DFT results

ordered Mo₀.₅W₀.₅PtPd [Pmm2, No. 25], 2 + 2 superlattice
functional: DFT-r2SCAN
density: 16.26 g/cm^3
average nearest-neighbor distance: 2.727 Å
a-axis lattice constant: 2.766 Å
unit-cell edge length b: 3.948 Å
unit-cell edge length c: 16.51 Å
average bond length from Mo to its 12 closest atoms: 2.768 Å

Ta2Mo3W3 [Pmmm], 1 + 1 superlattice
functional: SCAN
remark: doubtful: it includes the strain energy of another functional's geometry
heat of formation: -0.1 eV per atom

Pt₂Ag₅Au₅ [Pmmm, No. 47], 1 + 1 superlattice
functional: EAM (force field)
cell volume per atom: 16 Å^3/atom

1T-CrTe₂ [P-3m1, No. 164]
functional: rVV10
heat of formation: -0.1 eV per atom

NaTiS2 [P-3m1]
functional: SevenNet-l3i5 (machine-learned potential)
heat of formation: -1.4 eV per atom

Sc₂Rh₄Ni₂BC [P4/mmm, No. 123], 2 + 2 superlattice
functional: DFT-PBEsol
DOS near EF (about ±0.4 eV): 0.439 states/eV per atom

MnCr [P4/nmm, No. 129], 2 + 2 superlattice
functional: MEAM (force field)
cell volume per atom: 12 Å^3/atom

MgCoPtSi2 [C2/m], 1 + 1 superlattice
functional: DFT-r2SCAN
average bond length from Pt to its 4 closest atoms: 2.419 Å
average bond length from Co to its 4 closest atoms: 2.292 Å

Ca₂SnPbAsP [Pm, No. 6], 2 + 2 superlattice
functional: DFT-PBEsol
cell volume per atom: 26 Å^3/atom

YCo2Ge [Cmcm]
functional: DFT-HSE06
DOS near EF (about ±0.4 eV): 0.338 states/eV per atom
spin polarisation of the electronic states near the Fermi level: -0.32 %
maximum local spin moment: 1.604 μ_B

FeReAu2Ga4 [P2/m], 2 + 2 superlattice
functional: PET-OMat-S (machine-learned potential)
cell volume per atom: 16 Å^3/atom

YLuNb₂O₈ [P-1, No. 2], 2 + 2 superlattice
functional: MACE-MPA-0+D3(BJ) (machine-learned potential)
K0: 153 GPa

AlTe [P6₃/mmc, No. 194]
functional: WC
DOS near EF (about ±0.4 eV): 0.337 states/eV per atom

ordered Ni₃Si₀.₅Ge₀.₅ [Fm-3m, No. 225], 1 + 1 superlattice
functional: DFT-r2SCAN
DOS near EF (about ±0.4 eV): 0.627 states/eV per atom

TiNi₂Ge₂ [I4/mmm, No. 139]
functional: DFT-r2SCAN
DOS near EF (about ±0.4 eV): 0.737 states/eV per atom

Ti₄V [I4/m, No. 87]
functional: DFT-r2SCAN
heat of formation: 0.1 eV per atom

HfPdNiGa [F-43m, No. 216]
functional: MS2
remark: doubtful: it includes the strain energy of another functional's geometry
heat of formation: -0.6 eV per atom

NaLiTi2S4 [P21/m], 2 + 2 superlattice
functional: mBEEF
DOS near EF (about ±0.4 eV): 0.488 states/eV per atom

SiGeS4 [P-3m1], 1 + 1 superlattice
functional: TM
me*: 0.41 m_e

W2IrPt [Pmm2], 1 + 1 superlattice
functional: SevenNet-0 (machine-learned potential)
cell volume per atom: 16 Å^3/atom

rutile RuO₂
functional: DFT-PBEsol
stiffness matrix element C33: 578.4 GPa
stiffness matrix element C44: 115.2 GPa
Poisson's ratio (Voigt–Reuss–Hill average): 0.347

Hf2ZrTaW4Si4 [Amm2], 1 + 1 superlattice
functional: PET-OMat-S (machine-learned potential)
K0: 202 GPa

TaCoPtAl [Pmma, No. 51]
functional: MACE-MPA-0 (machine-learned potential)
heat of formation: -0.5 eV per atom

NbPd [P4/nmm, No. 129]
functional: DFT-HSE06
cell volume per atom: 16 Å^3/atom

Hg2CuTi-type Mn₂CoGe
functional: DFT-PBEsol
remark: doubtful: the average over energy may be far from the value at the Fermi level itself, and can even change the other way
spin polarisation of the electronic states near the Fermi level: 63.08 %

YLuAg₂Te₄ [P-3m1, No. 164], 1 + 1 superlattice
functional: DFT-PBEsol
heat of formation: -0.9 eV per atom

BaMg₂Co [Cmcm, No. 63]
functional: LDA (VWN)
computed E_gap: 0.0 eV

Sc₄SbAsS₂ [R-3m, No. 166], 1 + 1 superlattice
functional: PET-OMat-S (machine-learned potential)
GH: 49.45 GPa
modulus of elasticity (Hill average): 123.5 GPa
stiffness matrix element C11: 141.0 GPa
stiffness matrix element C12: 44.12 GPa
stiffness matrix element C13: 58.21 GPa
stiffness matrix element C33: 134.9 GPa

Eu₄As₂O [I4/mmm, No. 139]
functional: DFT-HSE06
maximum local spin moment: 6.937 μ_B

ordered CoVSe₁.₅S₁.₅ [Pm, No. 6], 1 + 1 superlattice
functional: optPBE-vdW
heat of formation: -0.7 eV per atom

Sr₂La₂LiCuS₂Te₄ [Amm2, No. 38], 1 + 1 superlattice
functional: DFT-r2SCAN
average bond length from Cu to its 4 closest atoms: 2.593 Å

BaZnO2 [R-3m]
functional: DFT-PBEsol
heat of formation: -2.0 eV per atom